At the r²SCAN+rVV10 level, Cu₂Se₂SnTe₂Zn (C2, no. 5) shows a formation energy per atom of -0.34 eV per atom.